DFT results

InAl₃P₄ in P4̄3m, Mo substituting for In (Mo(In)), an ordered alloy
functional: r2SCAN
Bader charge of the Mo atom (defect charge +1): 1.09 e
Bader charge of the Mo atom (defect charge -1): 0.79 e